Simulation summary

Sc4GeN3 [P6_3/mmc], Sn_Ge defect, 1 in 6 | r2SCAN | lattice constant a 3.216 Å | lattice constant c 24.03 Å | mean distance from the doped site to its 12 nearest neighbours 3.086 Å | change in volume per atom 0.969 %
A15 trimolybdenum silicide [Pm-3n], vanadium substitutional on silicon, 1 in 8 | r2SCAN | lattice constant a 4.896 Å | mean distance from the doped site to its 12 nearest neighbours 2.750 Å | change in volume per atom 0.652 %
Ta4V9 [R-3m] | r2SCAN | lattice constant a 4.962 Å | lattice constant c 27.24 Å
In2S2Se [C2/c] | r2SCAN | lattice constant a 11.65 Å | lattice constant b 6.695 Å | lattice constant c 7.247 Å